We ran HSE06 on a Ga vacancy near the interface of HfO2 on GaAs(110) (3.3 Å into the GaAs from interface 2, the lower (110) face of GaAs against HfO2, at a site bonded to 4 As) (remark: one site in one model; this method missed its lab check) and found that its trap energy E_T − E_v in GaAs band-edge reference, vertical transition -2 → -3 is 0.92 eV, its E_relax after vertical transition (-2 → -3) is 0.28 eV, its trap energy E_T − E_v in GaAs band-edge reference, vertical transition -3 → -2 is 0.45 eV, its E_relax after vertical transition (-3 → -2) is 0.20 eV and its ΔQ (-2/-3) is 3.4 amu^½ Å.